Task: estimate the GGA-PBE result for InAlO<sub>3</sub> (P6<sub>3</sub>/mmc) (at 4.5 GPa).
Answer: average electron effective mass 0.28 m_e